With HSE06 hybrid DFT, we obtain for AgTmS2 (I41md, No. 109) (remark: 4f moments left out) a magnetic moment per atom of 0.00 μB per atom.

Calculations on rock-salt BiSc (Fm-3m, No. 225) with r2SCAN meta-GGA yield a magnetic moment per atom of 0.00 μB per atom.

Calculations on La2Cu3Zn2 (Cmcm) with r²SCAN+rVV10 yield a magnetic moment per atom of 0.00 μB per atom.

With r2SCAN meta-GGA, we obtain for skutterudite Ir2Sn3S3 (R-3, No. 148) a magnetic moment per atom of 0.00 μB per atom.

Calculations on Pb2LaNa (P4/mmm, No. 123) with r2SCAN meta-GGA yield a magnetic moment per atom of 0.00 μB per atom.

Calculations on ThBa6O8 (Fm-3m, No. 225) with r2SCAN meta-GGA yield a magnetic moment per atom of 0.00 μB per atom.

With r2SCAN meta-GGA, we obtain for KBaIr (P4/nmm) (remark: the magnetic order is undecided) a magnetic moment per atom of 0.17 μB per atom.

With DFT (PBEsol), we obtain for TaNb6Sb (Pm-3) a magnetic moment per atom of 0.00 μB per atom.

With r²SCANh, we obtain for Sc4Nb3SbP8O48S4 (P1, No. 1) a magnetic moment per atom of 0.00 μB per atom.

Calculations on HgGeS (P21/m) with r2SCAN meta-GGA yield a magnetic moment per atom of 0.00 μB per atom.

With r2SCAN meta-GGA, we obtain for Fe2Y2Si2B (C2/m, No. 12) a magnetic moment per atom of 0.00 μB per atom.

With r²SCANh, we obtain for InAs a magnetic moment per atom of 0.00 μB per atom.

With r2SCAN meta-GGA, we obtain for Cu3LiSi (Cmcm, No. 63) a magnetic moment per atom of 0.00 μB per atom.

With DFT (PBEsol), we obtain for NbZrSb (I4/mmm, No. 139) a magnetic moment per atom of 0.00 μB per atom.

With r2SCAN meta-GGA, we obtain for Ti7TcO40S8 (P1, No. 1) a magnetic moment per atom of 0.00 μB per atom.

Calculations on BaThV2O8 (I-4m2) with r2SCAN meta-GGA yield a magnetic moment per atom of 0.00 μB per atom.

Calculations on Ca2Ge2As3P (C2, No. 5) with HSE06 hybrid DFT yield a magnetic moment per atom of 0.00 μB per atom.

Calculations on RbCr3O8 (C2/m) with HSE06 hybrid DFT yield a magnetic moment per atom of 0.00 μB per atom.

Calculations on WBe15S16 (I-43m, No. 217) with r2SCAN meta-GGA yield a magnetic moment per atom of 0.00 μB per atom.

With r²SCAN+rVV10, we obtain for BiSc4S2 (Cmcm, No. 63) a magnetic moment per atom of 0.00 μB per atom.

Calculations on Be16Zn15MgTe32 (I-4m2, No. 119) with HSEsol yield a magnetic moment per atom of 0.00 μB per atom.

With HSE06 hybrid DFT, we obtain for Ta2BaO6 (Pmma, No. 51) a magnetic moment per atom of 0.00 μB per atom.

With DFT (PBEsol), we obtain for ZrCaSi2O7 (C2, No. 5) a magnetic moment per atom of 0.00 μB per atom.

Calculations on Ga8Zn12Cd3Ag8SrS32 (P1, No. 1) with r²SCANh yield a magnetic moment per atom of 0.00 μB per atom.